DFT results

Be3MnTe4 (space group I-42m, #121) by r2SCAN+rVV10 -> maximum atomic magnetic moment μ_max 4.31 μ_B, magnetization 0.00 T, min(E_non-FM) − EFM -8 meV per magnetic atom